HSE run on AgInAl2Te5 (P1) finished: calculated Eg = 1.95 eV
r²SCAN run on tetragonal Mn₂LiSb₂ (P4̄m2) finished: total magnetic moment per atom = 1.80 Bohr magnetons per atom